{"formula": "monoclinic Ti2NbN3", "sg": "C2/m, no. 12", "case": "-3% biaxial strain in the (001) plane", "xc": "LDA", "near-Fermi-level density of states (DOS, window half-width ≈ 0.4 eV) [states/eV per atom]": 0.421}
{"formula": "monoclinic MgHgTe10", "sg": "C2/m, no. 12", "xc": "PBE+SOC", "near-Fermi-level density of states (DOS, window half-width ≈ 0.4 eV) [states/eV per atom]": 0.328}
{"formula": "hexagonal V10Sn3Si3", "sg": "P-62m, no. 189", "case": "-2.4% biaxial strain in the (10-10) plane", "xc": "PBEsol", "near-Fermi-level density of states (DOS, window half-width ≈ 0.4 eV) [states/eV per atom]": 0.853, "strain energy [meV atom⁻¹]": 15.34, "mean in-plane stress σ_∥ (positive = tensile) [GPa]": -6.831}
{"formula": "rhombohedral Ti3NO3", "sg": "R-3m, no. 166", "xc": "PBEsol", "near-Fermi-level density of states (DOS, window half-width ≈ 0.4 eV) [states/eV per atom]": 0.545}